Q: What does a mean-field microkinetic model on rev-vdW-DF2 (worse than guessing on published processes) give for NiSi2 deposition on silicon-terminated NiSi2(111) by thermal ALD with alternating pulses of Ni[MeC(NMe)2]2 (first) and SiH2Cl2 (doses: 10 Pa for 2 s then 100 Pa for 10 s, with 5 s purges, Me-amd: N,N'-dimethylacetamidinate) (remark: this model missed its lab check; growth from the precursor alone may be false; the precursor already loosens a ligand as it lands; the model has no sink for the precursor's carbon, so any that stays limits growth; saturation is unsure, as dense layers rebuild the surface; no growth of NiSi2, with solid Si3N4 favoured; that may be false, as this functional puts deposition too far uphill; not yet steady)?
A: The net Ni growth per cycle at 100 °C is 0.0077 atoms/nm² and the net Si growth per cycle at 100 °C is 0.00 atoms/nm².

Task: estimate the a mean-field microkinetic model on r2SCAN+rVV10//rev-vdW-DF2 (worse than guessing on published processes) result for thermal ALD of NiSi on Ni/Si-terminated NiSi(111) from Ni(CO)4, then SiH4 (doses: 10 Pa for 2 s then 100 Pa for 10 s, with 5 s purges) (remark: this model missed its lab check; growth from the precursor alone may be false; the model has no sink for the precursor's carbon, so any that stays limits growth; no growth of NiSi, with solid SiC favoured; that may be false, as this functional puts deposition too far uphill).
Answer: net Ni growth per cycle at 200 °C 0.14 atoms/nm² and net Si growth per cycle at 200 °C 0.27 atoms/nm²